Computed values

crystal  system  method  remark  mean energy of the minority-spin Ce f level in the conduction band (above the valence band edge) [eV]  bottom of the minority-spin Ce f level in the conduction band (above the valence band edge) [eV]  top of the minority-spin Ce f level in the conduction band (above the valence band edge) [eV]  filling of the minority-spin Ce f level in the conduction band [%]  share on Ce of the minority-spin Ce f level in the conduction band [%]
cerium-doped P6₃mc ZnO with 2.08% substitution on the zinc sublattice (8.8×10²⁰ dopant atoms/cm³)  neutral dopants repeated periodically, r2SCAN lattice constants of the undoped host, site symmetry m (Cs), SOC neglected  DFT-r2SCAN  not checked against measurements; another form is close in energy, and other methods may prefer it; the relaxation didn't fully converge  4.13  3.57  4.92  0.0  80